First-principles data

Crystal; Case; Method; Remark; Overall energy of reaction per atom etched [eV]
F-terminated m-HfO2(-111) (18.3 F nm⁻²); "reaction Hf* + 4 F* + 2 Ga(NMe2)3(g) → Hf vacancy + HfF2(NMe2)2(g) + 2 GaF(NMe2)2(g) at a top Hf atom (originally bonded to 6 F; already out on the surface, 6.3 Å from its lattice site), 1.31 nm² supercell with the surface rebuilt"; RPBE//r²SCAN+rVV10; "r2SCAN+rVV10 missed its lab check on which materials etch; the surface has many rebuilt forms, and lower ones may exist; the surface is metastable, as it has a lower form"; 1.51